Crystal & Symmetry & Case & Method & Remark & EA [eV] \\
\hline
SrTa$_{2}$O$_{6}$ (strontium metatantalate) & P$\bar{3}$1m & (11$\bar{2}$0) slab, 10.6 Å thick film & r2SCAN & - & 3.27 \\
Na$_{2}$SrO$_{2}$ & P$\bar{3}$m1 & (11$\bar{2}$0) slab, 11.2 Å thick film & r2SCAN+D3(BJ)-ATM & - & 1.32 \\
CoTeO$_{3}$ (cobalt(II) tellurite) & Pnma & (100) slab, 12.0 Å thick film & HSE06 & not the ground state & 3.43 \\
Nowotny–Juza lithium zinc arsenide & - & (110) slab, 16.6 Å thick film & HISS+SOC & - & 2.72 \\